Computed values

Calculations on the reaction acetone → C3H6O(CH3)* (in which the surface's Si-C bond parts, with what it took from the surface in brackets) on SiOCH model surface of methylated a-SiO2 (2.8 Si-CH3/nm², 1.4 OH/nm²) (1.45 nm² of surface per supercell) with r2SCAN+rVV10 (remark: one patch of a glass that a learned potential made; the slab may have a lower form) yield a O-Si distance at the transition state (a bond that the reaction forms) of 1.82 Å, a C-C distance at the transition state (a bond that the reaction forms) of 2.08 Å, a Si-C distance at the transition state (a bond that the reaction breaks) of 2.16 Å and a lower bound on the transition state's imaginary frequency of 756 cm-1.